First-principles data

optB88-vdW//rev-vdW-DF2 gives Si atom adsorbed on the Ru(10-15) surface (remark: the same calculation in rev-vdW-DF2 missed its lab check) a formation energy (against SiH4(g) and H2(g)) of -2.13 eV.